First-principles data

Formula  Space group  Case  Method  Result
Na5Li3  Im-3m  -  SCAN  density of electronic states g(E) within roughly 0.4 eV on either side of the Fermi level 0.474 states/eV per atom
Cu2MnO5  No. 12  neutral V_Cu defect (4-fold site), 32-atom supercell  PBEsol  density of electronic states g(E) within roughly 0.4 eV on either side of the Fermi level 0.466 states/eV per atom; spin polarization P close to the Fermi level -15.02 %; net magnetic moment of the simulation cell (spin only) 1.972 Bohr magnetons; max. atomic spin moment ms 0.281 Bohr magnetons
CuNiRu2  No. 10  neutral V_Cu defect, 32-atom supercell  HISS  density of electronic states g(E) within roughly 0.4 eV on either side of the Fermi level 0.781 states/eV per atom
GaPt4Sc5  No. 123  -  r²SCAN  density of electronic states g(E) within roughly 0.4 eV on either side of the Fermi level 0.546 states/eV per atom
AlZr3C  No. 63  neutral V_C defect, 30-atom supercell  r²SCAN  density of electronic states g(E) within roughly 0.4 eV on either side of the Fermi level 0.703 states/eV per atom
Fe2O3  No. 167  F_O defect, with 4.17% fluorine  LDA  density of electronic states g(E) within roughly 0.4 eV on either side of the Fermi level 1.224 states/eV per atom; spin polarization P close to the Fermi level -26.97 %; max. atomic spin moment ms 3.404 Bohr magnetons
AgNbGe2  No. 129  -  r2SCAN+D3(BJ)-ATM  density of electronic states g(E) within roughly 0.4 eV on either side of the Fermi level 0.299 states/eV per atom
ZnPdSr2  No. 160  neutral Pd_Zn defect, 28-atom supercell  HSE06  density of electronic states g(E) within roughly 0.4 eV on either side of the Fermi level 0.506 states/eV per atom
Nb2SnPtS8  -  free-standing 2D crystal  r2SCAN+SOC  density of electronic states g(E) within roughly 0.4 eV on either side of the Fermi level 0.309 states/eV per atom
TaMo2  P-3m1  neutral B interstitial, 36-atom cell  r²SCAN  density of electronic states g(E) within roughly 0.4 eV on either side of the Fermi level 0.507 states/eV per atom
V2Nb3Ta2C7  R3m  N substituting for C (site 5 of 7), 4.76% N  r²SCAN  density of electronic states g(E) within roughly 0.4 eV on either side of the Fermi level 0.418 states/eV per atom
NiAg8  I4/mmm  Au substituting for Ag (next to 10 Ag and 2 Ni), 1 in 24  r2SCAN+SOC  density of electronic states g(E) within roughly 0.4 eV on either side of the Fermi level 0.387 states/eV per atom